Within HSEsol, Rb2SiTe4 (P2_1/c) is found to have a calculated minimum direct band gap of 2.38 eV, a calculated density of 4.36 g/cm³ and an energy above the lowest-energy combination of other phases of -10 meV/atom.
As measured, ZnTe (F-43m) has a band gap of 2.28 eV (298 K). As measured, ZnTe (cubic, F-43m) has a band gap of 2.25 eV (300 K). ZnTe (P6_422) was studied in HSE06 hybrid DFT, where its calculated minimum direct band gap equals 1.43 eV and its bandgap calculated with spin–orbit coupling (SOC) equals 1.27 eV.
In experiments on Ge0.5Si0.5 (alloy, amorphous), the optical gap is 1.45 eV (film, hydrogenated a-Si,Ge:H, about 50 at.% Ge, glow discharge, Tauc plot). zincblende Ge0.5Si0.5 was studied in HSE06 hybrid DFT, where its calculated minimum direct band gap equals 2.62 eV and its bandgap calculated with spin–orbit coupling (SOC) equals 1.02 eV.
Within HSE06 hybrid DFT, Li3LaS3 (R-3) is found to have a calculated minimum direct band gap of 4.08 eV and a bandgap calculated with spin–orbit coupling (SOC) of 3.91 eV.